DFT results

1. bare AlN(10-10), W atom (in C10H24N3W; bonded to 3 N, and to 3 N and Al of the surface) of reacted W(NtBu)2(NMe2)2 (split into C10H24N3W (on Al and N) and C2H6N (on Al)), coverage 0.59 per nm²: r2SCAN on r2SCAN+rVV10 geometries (remark: other products may be lower) ground-state Bader charge of W 2.41 e
2. sandwich of non-crystalline Al2O3 between tungsten (110) slabs enriched in oxygen by 6.2 atoms per nm², W atom (bonded to 1 O at 2.06 Å and 10 W at 2.69 to 3.25 Å; bonded to the added O; 4.4 Å into the electrode from the electrode's other outer plane) at interstitial O (3.3 Å into the electrode from the electrode's outer plane) in a stack: r2SCAN meta-GGA (remark: one small model of the interface; the stack has a lower, rebuilt form) ground-state Bader charge of W 0.26 e
3. Au in Fm-3m, substitutional W: r2SCAN meta-GGA QTAIM atomic charge q(W) 1.19 e, W magnetic moment 1.60 Bohr magnetons, relaxation volume -0.5 Å3, nearest W–Au separation 2.87 Å